Computed values

| crystal | case | functional | remark | In 3d BE shift vs. mean In BE of the defect-free film [eV] |
|---|---|---|---|---|
| amorphous In-Ga-Zn oxide (In:Ga:Zn = 3:1:2) | In atom (with a share of the trapped electrons; neighbours O at 2.27, 2.33 and 2.35 Å; nearest metal Zn at 3.32 Å; 1.66 Å from the defect) at an O vacancy (charge 0; the missing O was bonded to 2 In and 1 Ga; nearest metals In at 1.7 Å, In at 2.3 Å, Ga at 2.4 Å, Ga at 3.1 Å and Zn at 3.5 Å) | HSE06 ΔSCF on r2SCAN geometries | not checked against measurements; a learned potential made the glass; it may ionize in a larger cell | -0.56 |
| underdense amorphous InGaZnO4 of density 5.53 g/cm³ | In atom (with a share of the trapped electrons; neighbours O at 2.22, 2.23 and 2.26 Å; H at 1.82 Å; nearest metal In at 2.84 Å; 1.82 Å from the defect) at an O vacancy holding one H (charge -1; as H on metal; the missing O was bonded to 4 In; nearest metals In at 1.9 Å, In at 2.0 Å, In at 2.5 Å, In at 2.7 Å and Ga at 3.6 Å) | LAK ΔSCF on r2SCAN geometries | not checked against measurements; a learned potential made the glass; metals trap two of the electrons, and in HSE06 such forms are almost never as stable as charge +1; includes a lasting rearrangement of the glass; without the cell's charged background, about 0.2 eV higher per unit of positive charge | -0.27 |
| In2O3 with an amorphous structure | In atom (with a share of the trapped electrons; neighbours O at 2.05, 2.10, 2.24 and 2.38 Å; nearest metal In at 2.89 Å; 2.71 Å from the defect) at interstitial H (charge -1; as a hydroxyl; nearest metals In at 2.7 Å, In at 2.7 Å, In at 2.8 Å, In at 3.0 Å and In at 3.1 Å) | LAK ΔSCF on r2SCAN geometries | not checked against measurements; a learned potential made the glass; it may ionize in a larger cell; metals trap two of the electrons, and in HSE06 such forms are almost never as stable as charge +1; without the cell's charged background, about 0.2 eV higher per unit of positive charge | -0.34 |